| compound | space group | case | theory | remark | surface energy γ [J/m2] |
|---|---|---|---|---|---|
| ZnNiRhHf | I-4m2 | (100)-oriented surface, thickness t = 8.1 Å | r²SCAN | - | 2.10 |
| Zn3Mg4 | P63/m | (0001)-oriented surface, thickness t = 11.5 Å | vdW-DF-cx | doubtful: it includes the strain energy of another functional's geometry | 0.80 |
| TiHf2Si2 | P4/mbm | (101)-oriented surface, thickness t = 11.3 Å | PBEsol | - | 2.57 |
| RhMg2Ca8 | C2/m | (001)-oriented surface, thickness t = 20.1 Å | r²SCAN | - | 0.53 |
| CaYO4 | Cm | (010) surface, 7.5 Å film | PBEsol | - | 0.98 |
| Pt6Ge3Si | Amm2 | (010) surface, 5.2 Å film | BEEF-vdW | doubtful: it includes the strain energy of another functional's geometry | 1.10 |
| ZnTlCl3 | C2/m | (001)-oriented surface, thickness t = 19.4 Å | HSE06 | - | 0.04 |
| AlTi2 | P63/mmc | (10-10)-oriented surface, thickness t = 11.7 Å | r2SCAN+rVV10 | - | 2.59 |
| InPu | P4/mmm | (101)-oriented surface, thickness t = 10.5 Å | PBEsol+SOC | doubtful: the cells may be in different spin or electronic states, so their differences needn't come from the stated change | 1.03 |
| Sn2AgNi3Sb | Cm | (010)-oriented surface, thickness t = 10.3 Å | GAM | doubtful: it includes the strain energy of another functional's geometry | 0.75 |
| Ni2Fe3 | Pmna | (100)-oriented surface, thickness t = 4.0 Å | MEAM (force field) | - | 2.03 |
| Ni2Pt3Co | C2/m | (100)-oriented surface, thickness t = 12.9 Å | PBEsol | - | 1.93 |
| Zn4SSe3 | P3m1 | (11-20)-oriented surface, thickness t = 7.9 Å | PBEsol+D3(BJ) | doubtful: it includes the strain energy of another functional's geometry | 0.67 |
| Cd2KCsSb2 | P-3m1 | (11-20)-oriented surface, thickness t = 7.2 Å | HSE06 | - | 0.36 |
| SnPd6Te2 | I4mm | (100)-oriented surface, thickness t = 8.0 Å | optB88-vdW | doubtful: it includes the strain energy of another functional's geometry | 1.01 |
| ZnY5Mg4 | P4/mmm | (101)-oriented surface, thickness t = 10.8 Å | r2SCAN+SOC | doubtful: it includes the strain energy of another functional's geometry | 1.12 |
| Sc4AsTe3 | I4/mmm | (100)-oriented surface, thickness t = 5.7 Å | HSEsol | doubtful: it includes the strain energy of another functional's geometry | 0.45 |
| Ni2Pd3 | C2/c | (010)-oriented surface, thickness t = 13.1 Å | MEAM (force field) | - | 1.76 |
| Sn2CuAu | R-3 | (11-20)-oriented surface, thickness t = 11.0 Å | PBEsol | - | 0.83 |
| NbTi2Si6 | C222 | (001)-oriented surface, thickness t = 13.1 Å | MACE-MPA-0 (machine-learned potential) | - | 1.79 |
| ZnPd4Sc5 | P4/mmm | (101)-oriented surface, thickness t = 9.6 Å | HSE06 | doubtful: it includes the strain energy of another functional's geometry | 1.62 |
| Al4RhGe | I41/amd | (110)-oriented surface, thickness t = 4.2 Å | MACE-MPA-0 (machine-learned potential) | - | 1.02 |
| InAl2P2Sb | P3m1 | (11-20) surface, 4.1 Å film | r²SCAN | - | 0.45 |
| BaPt2Sb2 | C2/m | (110) surface, 19.1 Å film | HSE03 | doubtful: it includes the strain energy of another functional's geometry | 0.59 |